Computed values

free-standing (-111) slab of monoclinic (P21/c) Hf0.5Zr0.5O2 with 6 cation layers, Hf and Zr in alternate planes, with 2 H2O taken up on each face, doped with 1 Sr for Hf and 1 O vacancy per 44 Å² cell, dopants in the second cation layer at the face with the higher vacuum level before doping by PBEsol on r2SCAN+rVV10 geometries (remark: not checked against measurements) → solution energy (taking up rock-salt SrO and giving off monoclinic HfO2) 1.276 eV per Sr
gaseous Se(CF3)2, name: bis(trifluoromethyl)selenium by CCSD(T)//ωB97X-D3(BJ) → vertical ionization energy 10.59 eV
OH-terminated amorphous SiO2 (4.1 OH nm⁻²), Ti atom (in Br2Ti; bonded to 2 Br, and to 2 O of the surface) of the adsorbed product of the step O-H* + O-TiBr3* → (O)2TiBr2* + HBr (earlier: TiBr4 binds at O-H and loses Br as HBr), coverage = 0.69/nm2 by r2SCAN+rVV10 (remark: one small patch, and a learned potential made the glass; the surface is metastable, as it has a lower form; the product may have lower forms) → bond length Ti-Br 2.34 Å, shortest bond length Ti-O (to the surface) 1.77 Å, longest bond length Ti-O (to the surface) 1.80 Å, height above the adsorbate-free surface's top heavy atom 0.2 Å
cleavage of B-O in B(OH)F-OSi(OH)3 (cluster model for borosilicate glass) by HF2⁻/NH4⁺ in aqueous media, associative mechanism, 3 additional explicit waters, preformed etchant complex at 1 mol/L by ωB97M-V/SMD//B3LYP-D4 (remark: this method missed its lab check; the change with temperature is unreliable; rough, as its top isn't a saddle) → Gibbs energy barrier at 80 °C (largest rise from the reactants or any minimum reached first, even off the path) 49.3 kJ/mol, log10 of the Eyring rate per bond in s⁻¹ (80 °C, 1 mol/L of preassociated etchant) 5.6
I/NbSi2(10-12) (adatom, Si-terminated surface, preadsorbed Br at 6.5 nm⁻²), 1.53 nm² surface supercell by rev-vdW-DF2 (remark: the surface itself rearranges) → shortest bond from adsorbate I to surface Si 2.57 Å, shortest bond from adsorbate I to surface Nb 2.96 Å
monoclinic HfO2(010) sandwiched between W(110) electrodes with 5.6 additional O atoms/nm², Hf atom (bonded to 6 O at 2.03 to 2.17 Å; 2.0 Å from the defect's centre; 2.8 Å into the monoclinic HfO2(010) from the electrode's outer plane) at an O vacancy (1.8 Å into the monoclinic HfO2(010) from the electrode's outer plane) in a stack by LAK ΔSCF on r2SCAN geometries (remark: atoms' shifts narrowly missed their lab check; one small model of the interface; without the defect, a final state screened by an electron from the metal, up to 1 eV under the poorly screened one; a final state screened by an electron from the metal, up to 1 eV under the poorly screened one; the frozen core made Hf's shifts 21% too large in test molecules) → core-level Hf 4f binding-energy shift (relative to the same atom without the defect) -0.82 eV
interstitial oxygen near the interface between amorphous ZrO2 and the underlying amorphous Al2O3, d = 5.3 Å into a-ZrO2 (interface 1), coordination 1 O + 2 Zr for charge +2 and 3 Zr for charge -2 by HSE06 hybrid DFT (remark: one site in one model) → net spin moment (charge state 0) 0.00 μB, length of the O atom's shortest bond, to O (charge state 0) 1.402 Å, intrinsic atomic orbital (IAO) charge of the O atom (charge state 0) -0.40 e
a-In-Zn-O (cation ratio In:Zn = 1:5), Zn atom (bonded to 3 O and 1 H; to 4 O without the defect; 1.78 Å from the defect) at an O vacancy holding one H (charge +1; as H on metal; the missing O was bonded to 4 Zn; nearest metals Zn at 1.9 Å, Zn at 2.0 Å, Zn at 2.0 Å, Zn at 2.6 Å and In at 3.0 Å) by r2SCAN meta-GGA (remark: such values missed their lab check; a learned potential made the glass) → quadrupole coupling C_Q of ⁶⁷Zn -26.6 MHz, field-gradient asymmetry η 0.63
bare (0001)-oriented Ru, band of the symmetric Co-C stretch of CH bonded to two C and Co (one mode per cell) at the reacting site after the step CoCp(CO)2 → Co(C5H5)(CO)* + CO*, 1.0 nm² supercell by rev-vdW-DF2 (remark: the product may have lower forms) → mean length of the stretching bonds 2.074 Å
Zn on Al's site near the interface of amorphous Al2O3 on amorphous InGaZnO4, 1.3 Å into the amorphous Al2O3 from interface 2, at a site bonded to 4 O by HSE06 hybrid DFT (remark: one site in one model; the glass itself may hold the carrier; this method missed its lab check) → transition level above valence band of amorphous InGaZnO4 (0/-1) 0.98 eV, transition level below conduction band of amorphous InGaZnO4 (0/-1) 1.64 eV, transition level above valence band of amorphous Al2O3 (0/-1) 0.80 eV, transition level below conduction band of amorphous Al2O3 (0/-1) 4.64 eV
bare AlN(10-10) surface, ordered monolayer of the phosphonic acid C2H7O3P (R-PO(OH)2 → RPO3H* + H*, R = ethyl, H* on a surface anion), packing density 3.24 molecules/nm², 1 per supercell by optB88-vdW on rev-vdW-DF2 geometries (remark: not checked against measurements; protons moved, so the layer isn't quite the equation's product) → reaction energy per molecule (from the uncoated surface and the gas, negative if favourable) -6.95 eV
wurtzite GaN in P63mc, In on Ga's site next to Mg on Ga's site, charge 0, spin 1/2, about C1 symmetry, nucleus: Mg with 4 N at 2.03 to 2.05 Å, part of the defect, 2.05 Å from the atom with the most spin by HSE06 hybrid DFT (remark: may not be the lowest state of this charge; the cell is far too small for this state; sensitive to the k-mesh) → quadrupole coupling eQVzz/h of ²⁵Mg 2.47 MHz, field-gradient asymmetry η 0.70, net spin on the atom (in its Voronoi cell) 0.000 electrons, net s spin on the atom (in its PAW sphere) -0.001 electrons, net d spin on the atom (in its PAW sphere) 0.001 electrons
monoclinic HfO2 in P21/c, Hf-site W complexed with Hf-site Sc, charge +2, spin 1/2, about C1 symmetry, nucleus: O with 2 Hf at 2.14 to 2.25 Å and 1 Sc at 2.18 Å, with the most spin by HSE06 hybrid DFT → principal ¹⁷O hyperfine value (smallest in size) 78.8 MHz, principal ¹⁷O hyperfine value (middle in size) 79.6 MHz, principal ¹⁷O hyperfine value (largest in size) -293 MHz, core-polarization part of the isotropic ¹⁷O hyperfine coupling 105 MHz
h-BN in P63/mmc, Al on B's site next to C on B's site, at the measured lattice, charge -1, C1 symmetry by RPBE (remark: the defect's name may not fit its relaxed structure) → bond length C-N (the shortest at the defect) 1.319 Å
Ti at the coincidence interface of Cu(111) with Mo(110), substituting on the most compressed Cu site, one solute atom per 1.11 nm², matched at 10:8 surface cells, rotated by 5.3°, Mo strained by 0.3% and -1.7% by r2SCAN meta-GGA (remark: not checked against measurements; an idealized interface, with no sites tried inside the Mo) → segregation energy from a substitutional site in bulk Cu (negative if bound) -0.10 eV
F on N's site with added H near the interface of Si3N4 on the polar faces of GaN, distance from interface 1 1.2 Å, within GaN, (0001) Ga-face in contact with Si3N4 by TASK (remark: one site in one model; a metastable level in HSE06; its depth differs with its charge; the same calculation in HSE06 missed its lab check) → transition level above valence band of GaN (+3/+2) 2.08 eV, transition level above valence band of GaN (+2/+1) 1.23 eV
interstitial O near the interface of SiO2 on the polar faces of GaN, 6.2 Å into the amorphous SiO2 from interface 1, the Ga face, (0001), of GaN against SiO2, bonded to 1 O + 1 Si at charge +1, bonded to 1 Ga + 1 Si at charge -2 by TASK (remark: one site in one model; one charge is only metastable; its depth differs with its charge; the same calculation in HSE06 missed its lab check) → transition level above valence band of GaN (+1/0) -0.20 eV
bixbyite In2O3 in Ia-3, In-site Zn complexed with O-site N, charge -1, spin 1/2, on the In site with 6 O at a mean 2.19 Å, about C1 symmetry, nucleus: In with 5 O at 2.15 to 2.28 Å and 1 N at 2.16 Å, 2.16 Å from the atom with the most spin by PBEsol on HSE06 geometries → quadrupole coupling eQVzz/h of ¹¹⁵In -116 MHz, net spin on the atom (in its Voronoi cell) -0.004 electrons
Cl diffusion along the Σ5 (210)[001] symmetric tilt grain boundary in fcc Cu by RPBE (remark: the same calculation in r2SCAN missed its lab check) → activation energy including any defect formation (along [001]) 0.87 eV, activation energy including any defect formation (along [1-20]) 1.16 eV
(10-10)-oriented β-Si3N4 with 4.5 NH2 and 4.5 NH surface species per nm², band of the wag of NH2 bonded to Si (the higher in wavenumber of 2 such; one mode per cell) at the reacting site after the step N-H* + HfCl4 → N-HfCl3* + HCl, 1.3 nm² supercell by DFT (PBEsol) (remark: not checked against measurements; the product may have lower forms; rough, from few k-points) → infrared intensity (per cell, summed over both in-plane directions) 290 km/mol
underdense amorphous InGaZnO4 of density 5.24 g/cm³, O atom (neighbours Ga at 1.84 Å (which has 4 O), Zn at 1.85 Å (3 O), Zn at 1.90 Å (3 O); 2.82 Å from the defect) at an O vacancy (charge 0; the missing O was bonded to 1 In and 3 Zn; nearest metals Zn at 1.8 Å, In at 1.9 Å, Zn at 2.3 Å and Zn at 2.7 Å) by r2SCAN with half a core hole (remark: such values missed their lab check; a learned potential made the glass) → shift of the onset of the O K-edge absorption (relative to the same atom without the defect) 0.04 eV, shift of the centroid of the O K-edge absorption (relative to the same atom without the defect) -0.03 eV
Al:HfO2 in the antipolar Pbca phase, 12.5 cation% Al, with compensating V_O on 3.12% of O sites, lattice-matched to the polar phase's (001) plane under -2% biaxial strain, own minimum-energy orientation, cation disorder from a single Hf28Al4O62 SQS by r2SCAN+rVV10 → volume per cation site 31.67 Å³, mean in-plane stress (positive if tensile) -4.7 GPa
gaseous GeO, name: germanium monoxide by G0W0@ωB97X-D3(BJ)//ωB97X-D3(BJ) (remark: not checked against measurements) → binding energy of occupied level 4 (counted from the highest, with levels of like energy grouped) 27.9 eV
gas-phase dissociative ionization e⁻ + WCl5(NEt2) → WCl5⁺ + NEt2 + 2 e⁻ by PBE0-D3(BJ)//ωB97X-D3(BJ) (remark: not checked against measurements) → thermochemical threshold energy at 0 K 10.63 eV